DFT results

Q: What does HISS give for a Ga DB backed by three N atoms near the interface of Si3N4 with the polar faces of GaN (in GaN, 0.6 Å from interface 1 (Si3N4 on Ga-face GaN(0001)), EF at the GaN VBM, referenced to molecular H2) (remark: one site in one model; not checked against measurements)?
A: The formation energy starting from the H-saturated site, charge state q = +1 is -1.81 eV and the formation energy starting from the H-saturated site, charge state q = 0 is 1.31 eV.

Task: estimate the HISS result for an O vacancy with added 2 H near the interface of amorphous Al2O3 on β-Ga2O3(-201) (1.1 Å into the β-Ga2O3 from interface 1) (remark: one site in one model; the passivant doesn't stay bonded at the defect; includes a wider rearrangement of the stack; the same calculation in HSE06 missed its lab check).
Answer: (+4/+2) charge transition level above the VBM of β-Ga2O3 3.25 eV

Task: estimate the ωB97M-V//ωB97X-D3(BJ) result for the gas-phase dissociative ionization e⁻ + InMeI2 → InI2⁺ + CH3 + 2 e⁻ (remark: not checked against measurements).
Answer: thermochemical threshold at 0 K 9.94 eV

Q: What does LDA on r2SCAN+rVV10 geometries give for a T-phase (P42/nmc) HfO2 (001) film with 6 layers of metal ions and vacuum on both sides (1 adsorbed NH3 per face per 25 Å² surface unit cell, indices based on a 3.6 × 3.6 × 5.2 Å unit cell) (remark: not checked against measurements; the film left that phase as it relaxed, and what it became depends on the search; sensitive to the arrangement of H)?
A: The unsigned vacuum potential jump ΔV_vac between opposite faces is 0.01 eV.

Task: estimate the ωB97M-V/SMD//B3LYP-D4 result for silicon oxidation by aqueous H2O2 in the cluster approximation (Si-Si bond of Si(SiH3)2(OH)-SiH3) (no further explicit waters, etchant at 1 mol/L, one-step oxidation) (remark: this method missed its lab check; the change with temperature is unreliable; a closed shell was kept, though an open one is lower; probably too high, as this functional overestimates saddles with a long O-O bond).
Answer: free energy of activation ΔG_act (80 °C, max. rise from reactants or any prior minimum) 158.7 kJ mol⁻¹ and log10 of the per-bond transition state theory rate in s⁻¹ at 80 °C in 1 M etchant -10.6

Q: What does rev-vdW-DF2 give for Zr(CH3)Cp2 adsorbed on Si-terminated ZrSi2(021) (axes c < a < b) (remark: this method missed its lab check)?
A: The formation energy relative to Zr(s), CH4(g) and H2(g) is 8.77 eV.

Q: What does DFT-r2SCAN give for interstitial H next to interstitial N in wurtzite AlN in P63mc (charge 0, C1 symmetry, local vibrational mode: the 4th highest of 4, a bend or wag of H across its bond to N)?
A: The mode kinetic energy fraction on the defect H is 0.84, the mode kinetic energy fraction on the defect N is 0.03, the fraction of the mode's kinetic energy on one N atom 1.46 Å from the defect N atom is 0.02, the fraction of the mode's kinetic energy on one Al atom 1.87 Å from the defect N atom is 0.02 and the angle between the c axis and the displacement of the defect H atom is 64 degrees.

Task: estimate the optB86b-vdW result for a 5-layer stack of WS2 in AbA CaC BcB CaC AbA stacking (sites lettered from the bottom, anions in capitals) (remark: not checked against measurements).
Answer: interlayer spacing between layers 1 and 2 from the bottom (nearest atomic planes) 3.068 Å, interlayer spacing between layers 2 and 3 from the bottom (nearest atomic planes) 3.067 Å, interlayer spacing between layers 3 and 4 from the bottom (nearest atomic planes) 3.067 Å and interlayer spacing between layers 4 and 5 from the bottom (nearest atomic planes) 3.068 Å

Q: What does DFT-r2SCAN give for P21/c HfO2 with 6.25% of the cations replaced by Si (epitaxial constraint: polar phase (111), biaxial strain +3%, orientation of lowest energy for this phase, 1 SQS, Hf30Si2O64) (remark: not checked against measurements)?
A: The mean static dielectric constant at fixed strain is 19.5, the zero-frequency out-of-plane permittivity, strain-clamped, with long axis roughly 55° and twofold axis roughly 55° from the film normal and the normal in the obtuse monoclinic angle is 18.8, the ⟨ε∞⟩ is 4.56, the ε_min^S (static, smallest principal value) is 16.1, the ε2^S (static, ε1^S ≤ ε2^S ≤ ε3^S, principal values) is 20.8 and the largest principal low-frequency dielectric constant, clamped (fixed strain) is 21.6.

Q: What does PBEsol ΔSCF on r2SCAN geometries give for an N atom (bonded to 6 Ta at 2.15 to 2.40 Å; 4.4 Å into the electrode from the electrode's outer plane) in a stack of amorphous HfO2 film with TaN(001) top and bottom electrodes (remark: atoms' shifts narrowly missed their lab check; one small model of the interface)?
A: The XPS binding energy of N 1s with respect to the Fermi level, calibrated to a single experimental line is 398.20 eV, the XPS binding-energy shift of N 1s referenced to the average line in the electrode's interior is 0.03 eV, the initial-state contribution to the N 1s core-level shift relative to the mean line inside the electrode is 0.03 eV and the N 1s ΔBE (screening contribution, vs. electrode-interior average) is 0.00 eV.

Q: What does RPBE-D3//r2SCAN+rVV10 give for adsorption system of NF3 on hydroxylated ZrO2(-111) (monoclinic phase), 4.5 bridging OH nm^-2 (coverage 0.75 per nm², reacted: split into NO (with O from the surface, unbound) and 3 × F (on Zr), 3 F-N bonds opened) (remark: not checked against measurements; other products may be lower)?
A: The reaction energy for chemisorption from the gas, with reaction at the surface (negative = exothermic) is -5.09 eV.

Task: estimate the B2GP-PLYP-D3(BJ)//ωB97X-D3(BJ) result for the gas-phase dissociative electron attachment e⁻ + CoCl2(NHMe2) → CoCl(NHMe2)⁻ (as loosely held pieces) + Cl (remark: not checked against measurements).
Answer: thermochemical threshold at 0 K 3.93 eV

Task: estimate the LC-ωPBE-D3(BJ)/SMD//B3LYP-D4 with no outer waters result for the aqueous conversion of [Co(C6H4O2)(H2O)4] (octahedral, quartet, ligand bound by 2 phenolic O) to [Co(C6H5O2)(OH)(H2O)2] (trigonal bipyramidal, quartet, ligand bound by 1 phenolic O and 1 phenolic OH, protonated at coordinated phenolic O) (balanced by liquid water; ligand, in any protonation state: catecholate) (remark: not checked against measurements).
Answer: ΔG°(25 °C) 5.1 kJ mol⁻¹

Q: What does transition-state theory on optB88-vdW//r2SCAN+rVV10 give for the reaction [C4H7O]* + Hf(NMe2)4 → NMe2* + [C4H7O]Hf(NMe2)3* (Hf(NMe2)4 = tetrakis(dimethylamido)hafnium) at a full inhibitor layer of butanal (bound by butanal → C4H7O* + ½ H2; 3.8 per nm²) on bare Ru(0001) slab (10 Pa gas pressure, 1.57 nm² cell) (remark: not checked against measurements; from a constrained structure, not a true saddle; the product can fall back, so it assumes a further step that takes 1 s; with estimated vibrations)?
A: The log10 of the site-normalised net rate (s⁻¹) at 150 °C, parallel reactions not considered is -14.5, the log10 of the site-normalised net rate (s⁻¹) at 250 °C, parallel reactions not considered is -15.6 and the log10 of the site-normalised net rate (s⁻¹) at 350 °C, parallel reactions not considered is -16.3.

Task: estimate the transition-state theory on optB88-vdW//r2SCAN+rVV10 result for TiCl4 adsorbed on a full inhibitor layer of bis(dimethylamino)dimethylsilane (bound by SiMe2(NMe2)2 + H* → SiC4H12N* + C2H7N; 2.1 per nm²), less one molecule per cell, on amorphous SiO2 surface bearing 4.1 OH groups per nm² (1.45 nm² supercell) (remark: not checked against measurements; one patch of a glass that a learned potential made; the reference layer relaxed to a lower form; the slab has a lower form; with estimated vibrations).
Answer: activation energy for molecular desorption from the Arrhenius equation at 250 °C 0.52 eV, log10 of the rate constant for non-dissociative desorption in s⁻¹ at 150 °C 10.8, log10 of the rate constant for non-dissociative desorption in s⁻¹ at 250 °C 12.0 and log10 of the rate constant for non-dissociative desorption in s⁻¹ at 350 °C 12.8

Q: What does r2SCAN-D4//ωB97X-D3(BJ) give for the gas-phase dissociative ionization e⁻ + PMe → P + CH3⁺ + 2 e⁻ (remark: not checked against measurements)?
A: The thermochemical threshold at 0 K is 12.83 eV.